DFT results

| Compound | Symmetry | Method | Computed energy band gap [eV] |
|---|---|---|---|
| hexagonal K₂MgSn | P6₃/mmc | r2SCAN | 0.09 |